DFT results

According to r2SCAN+rVV10, ordered CdSn0.25Ge0.5Si0.25As2 (P-4, no. 81) has a net spin moment of 0.00 μB/atom.

According to r2SCAN, PbBO3 (R-3c, no. 167) has a heat of formation of -1.77 eV/atom.

At the HSE06 level, Si3As11 (Pm, no. 6) shows a calculated energy gap of 0.92 eV.

At the r2SCAN+rVV10 level, ordered GaSb0.5P0.5 (I-42d, no. 122) shows a heat of formation of -0.33 eV/atom.